Simulation summary

When P1 S2 Si1 Y4 [P2/m, No. 10] is calculated with DFT-r2SCAN, the 4d-projected local density of states at the Fermi level per eV per yttrium atom is 0.33, the 3p-projected local density of states at the Fermi level per eV per silicon atom is 0.12, the 3p-projected local density of states at the Fermi level per eV per phosphorus atom is 0.058 and the 3p-projected local density of states at the Fermi level per eV per sulfur atom is 0.048.
When La2Ni3OsSi4 [P-4m2] is calculated with DFT-r2SCAN, the average volume per atom is 16.4 A^3/atom.
We ran DFT-r2SCAN on LiCoS4 [P21/c] and found that its formation energy is -0.63 eV atom⁻¹.
When C₁₈H₁₂Br₂O₂ [P2₁, No. 4] is calculated with r2SCAN+rVV10, the conduction-band density-of-states effective mass is 3.2 m_0, the electron effective density of states (Nc) at 300 K is 1.5e+20 cm^-3, the energy separation between the two lowest conduction bands is 0.00 eV, the m_h is 7.0 m_0, the effective hole mass for density of states calculations is 7.2 m_0 and the effective density of states in the valence band at 300 K is 4.8e+20 cm^-3.
We ran DFT-r2SCAN on Ti9SnO20 [C2/m] and found that its electron occupation of the 2p subshell per oxygen atom is 4.9 and its centre of gravity of the occupied O 2p states with respect to the top of the valence band is -2.81 eV.
We ran DFT-r2SCAN on Mn1 Rh1 V6 [Amm2, No. 38] and found that its volume dependence of the magnetic moment, ∂ln m/∂ln V is 18.1 and its bulk modulus is 155 GPa.
When F5 K1 O1 Rb2 Zr1 [I4mm, No. 107] is calculated with DFT-r2SCAN, the average net Bader charge per Rb atom is 0.91 e, the average net Bader charge per K atom is 0.88 e, the average net Bader charge per Zr atom is 2.71 e, the average net Bader charge per O atom is -1.30 e and the average net Bader charge per F atom is -0.82 e.
We ran DFT-HSE06 on MnNpTiO6 [P-31c] and found that its calculated E_g is 2.64 eV.
We ran r2SCAN+rVV10 on GaSnBi2 [P4/mmm] and found that its wavelength at the reflectance minimum is 390 nm and its dip reflectivity R_dip is 76 %.
We ran DFT-r2SCAN on Ni2 Sn1 Tm6 [Immm, No. 71] and found that its L* value is 77, its CIE 1976 a* coordinate is 1, its b* is 4 and its C* value in CIELAB color space is 4.
When CaReO₄Cl·2H₂O [Cmcm, No. 63] is calculated with DFT-r2SCAN, the electron occupation of the 3p subshell per chlorine atom is 5.6 and the centre of gravity of the occupied Cl 3p states with respect to the top of the valence band is -0.28 eV.
We ran r2SCAN+rVV10 on Ba2Au3SnSb4 [P-4m2] and found that its unscreened Drude plasma frequency ħω_p is 4.21 eV, its minimum principal-axis bare plasma energy ħω_p,min is 1.08 eV, its lowest volume plasmon energy E_p is 11.16 eV, its solar-weighted absorptance of an optically thick sample is 44 %, its visible light transmittance of a 10 nm film is 26 % and its hyperbolic window width is 0.26 eV.